## CaCuCmO3Cl [P4/nmm]
r2SCAN+U results
3d orbital population per Cu atom (occupied states): 9.2
barycentre of the filled part of the Cu 3d band referenced to the valence band edge E_v: -4.36 eV
Cm 6d orbital occupancy per atom: 1.2
centroid of the occupied Cm 6d PDOS (VBM set to zero): -3.48 eV
Cm 5f orbital occupancy per atom: 7.1
centroid of the occupied Cm 5f PDOS (VBM set to zero): -1.05 eV

## BaNi2In [R-3m]
r²SCAN results
5p orbital population per Ba atom (occupied states): 6.0
occupied Ba 5p band centre relative to E_F: -13.90 eV
3d orbital population per Ni atom (occupied states): 9.0
occupied Ni 3d band centre relative to E_F: -1.51 eV
5s orbital population per In atom (occupied states): 1.4
occupied In 5s band centre relative to E_F: -6.14 eV

## Ti2Ta2Zn [Fmmm]
r²SCAN results
3d orbital population per Ti atom (occupied states): 3.0
occupied Ti 3d band centre relative to E_F: -1.27 eV
5d orbital population per Ta atom (occupied states): 4.1
occupied Ta 5d band centre relative to E_F: -1.73 eV
3d orbital population per Zn atom (occupied states): 9.9
occupied Zn 3d band centre relative to E_F: -7.22 eV

## Ti2Mn2CoRhGe2 [P-4m2]
r²SCAN results
4d orbital population per Rh atom (occupied states): 8.3
barycentre of the filled part of the Rh 4d band referenced to the valence band edge E_v: -3.93 eV
4s orbital population per Ge atom (occupied states): 1.3
barycentre of the filled part of the Ge 4s band referenced to the valence band edge E_v: -10.35 eV
4p orbital population per Ge atom (occupied states): 3.1
barycentre of the filled part of the Ge 4p band referenced to the valence band edge E_v: -4.66 eV

## Sr7Al4Sn9 [Fmm2]
r²SCAN results
3p orbital population per Al atom (occupied states): 2.4
occupied Al 3p band centre relative to E_F: -3.39 eV
5s orbital population per Sn atom (occupied states): 1.5
occupied Sn 5s band centre relative to E_F: -7.48 eV
5p orbital population per Sn atom (occupied states): 3.3
occupied Sn 5p band centre relative to E_F: -2.44 eV

## LaTc2Si2B [P4/mmm]
r²SCAN results
5d orbital population per La atom (occupied states): 2.2
occupied La 5d band centre relative to E_F: -3.37 eV
4f orbital population per La atom (occupied states): 0.2
occupied La 4f band centre relative to E_F: -1.84 eV
4d orbital population per Tc atom (occupied states): 6.2
occupied Tc 4d band centre relative to E_F: -2.83 eV

## C15H11IO4 [P-1]
r2SCAN+rVV10 results
5p orbital population per I atom (occupied states): 4.9
barycentre of the filled part of the I 5p band referenced to the valence band edge E_v: -1.54 eV

## Ca2NiPt4Sb3 [P-4m2]
r²SCAN results
3d orbital population per Ni atom (occupied states): 8.8
occupied Ni 3d band centre relative to E_F: -1.74 eV
5d orbital population per Pt atom (occupied states): 9.2
occupied Pt 5d band centre relative to E_F: -3.68 eV
5s orbital population per Sb atom (occupied states): 1.6
occupied Sb 5s band centre relative to E_F: -10.40 eV

## Ni2BiS [Pmma]
r2SCAN+rVV10 results
3p orbital population per S atom (occupied states): 4.6
occupied S 3p band centre relative to E_F: -5.20 eV

## WOI3 [P42/mnm]
r2SCAN+U+rVV10 results
5d orbital population per W atom (occupied states): 3.9
barycentre of the filled part of the W 5d band referenced to the valence band edge E_v: -3.86 eV
2p orbital population per O atom (occupied states): 4.8
barycentre of the filled part of the O 2p band referenced to the valence band edge E_v: -5.21 eV
5p orbital population per I atom (occupied states): 5.1
barycentre of the filled part of the I 5p band referenced to the valence band edge E_v: -2.15 eV

## Co4NiRhIr2 [P4/mmm]
r²SCAN results
3d orbital population per Co atom (occupied states): 7.6
occupied Co 3d band centre relative to E_F: -3.05 eV
3d orbital population per Ni atom (occupied states): 8.8
occupied Ni 3d band centre relative to E_F: -2.14 eV
4d orbital population per Rh atom (occupied states): 8.3
occupied Rh 4d band centre relative to E_F: -3.13 eV

## W2RhIr2B5 [Imm2]
r²SCAN results
5d orbital population per W atom (occupied states): 4.8
occupied W 5d band centre relative to E_F: -3.97 eV
4d orbital population per Rh atom (occupied states): 8.2
occupied Rh 4d band centre relative to E_F: -3.52 eV
5d orbital population per Ir atom (occupied states): 7.7
occupied Ir 5d band centre relative to E_F: -4.16 eV

## Mn-cordierite (Mn2Al4Si5O18)
r2SCAN+U results
2p orbital population per O atom (occupied states): 5.2
barycentre of the filled part of the O 2p band referenced to the valence band edge E_v: -3.70 eV

## BaAg6Sn4 [P-6m2]
r²SCAN results
5p orbital population per Ba atom (occupied states): 6.0
occupied Ba 5p band centre relative to E_F: -13.89 eV
4d orbital population per Ag atom (occupied states): 9.8
occupied Ag 4d band centre relative to E_F: -5.09 eV
5s orbital population per Sn atom (occupied states): 1.6
occupied Sn 5s band centre relative to E_F: -7.46 eV

## TmCo2Si2 [I4/mmm]
r²SCAN results
5d orbital population per Tm atom (occupied states): 2.3
occupied Tm 5d band centre relative to E_F: -3.27 eV
3d orbital population per Co atom (occupied states): 8.0
occupied Co 3d band centre relative to E_F: -2.21 eV
3p orbital population per Si atom (occupied states): 3.0
occupied Si 3p band centre relative to E_F: -3.90 eV

## Nb5Ga2As [I4/mcm]
r²SCAN results
4d orbital population per Nb atom (occupied states): 4.3
occupied Nb 4d band centre relative to E_F: -2.19 eV
4s orbital population per Ga atom (occupied states): 1.0
occupied Ga 4s band centre relative to E_F: -7.30 eV
4p orbital population per Ga atom (occupied states): 2.3
occupied Ga 4p band centre relative to E_F: -3.00 eV

## YZr2Ti2 [P4/mbm]
r²SCAN results
4d orbital population per Y atom (occupied states): 2.0
occupied Y 4d band centre relative to E_F: -1.40 eV
4d orbital population per Zr atom (occupied states): 3.2
occupied Zr 4d band centre relative to E_F: -1.27 eV
3d orbital population per Ti atom (occupied states): 2.9
occupied Ti 3d band centre relative to E_F: -1.12 eV

## ScHf3Zr2 [P-62m]
r²SCAN results
3d orbital population per Sc atom (occupied states): 1.8
occupied Sc 3d band centre relative to E_F: -1.31 eV
5d orbital population per Hf atom (occupied states): 3.0
occupied Hf 5d band centre relative to E_F: -1.49 eV
4d orbital population per Zr atom (occupied states): 3.1
occupied Zr 4d band centre relative to E_F: -1.45 eV

## FrGdZnSe3 [Cmcm]
r2SCAN+rVV10 results
5d orbital population per Gd atom (occupied states): 1.9
4f orbital population per Gd atom (occupied states): 7.1
barycentre of the filled part of the Gd 4f band referenced to the valence band edge E_v: -4.32 eV
3d orbital population per Zn atom (occupied states): 10
barycentre of the filled part of the Zn 3d band referenced to the valence band edge E_v: -6.33 eV
4p orbital population per Se atom (occupied states): 4.9

## hexagonal CoNiP [P-62m]
r²SCAN results
3d orbital population per Co atom (occupied states): 8.0
occupied Co 3d band centre relative to E_F: -2.02 eV
3d orbital population per Ni atom (occupied states): 8.9
occupied Ni 3d band centre relative to E_F: -2.03 eV
3p orbital population per P atom (occupied states): 3.7
occupied P 3p band centre relative to E_F: -5.64 eV

## ScHfRh2 [Fm-3m]
r²SCAN results
3d orbital population per Sc atom (occupied states): 1.8
occupied Sc 3d band centre relative to E_F: -3.01 eV
5d orbital population per Hf atom (occupied states): 2.8
occupied Hf 5d band centre relative to E_F: -3.25 eV
4d orbital population per Rh atom (occupied states): 8.4
occupied Rh 4d band centre relative to E_F: -3.30 eV

## AgAsSeS [Pm]
r²SCAN results
4d orbital population per Ag atom (occupied states): 9.9
occupied Ag 4d band centre relative to E_F: -3.50 eV
4s orbital population per As atom (occupied states): 1.8
occupied As 4s band centre relative to E_F: -11.16 eV
4p orbital population per As atom (occupied states): 2.8
4p orbital population per Se atom (occupied states): 4.3

## NaAlTa(PO4)3 [R3c]
r²SCAN results
2p orbital population per O atom (occupied states): 5.0
barycentre of the filled part of the O 2p band referenced to the valence band edge E_v: -3.19 eV

## HfRuGa [P-62m]
r²SCAN results
4p orbital population per Ga atom (occupied states): 2.2
occupied Ga 4p band centre relative to E_F: -3.05 eV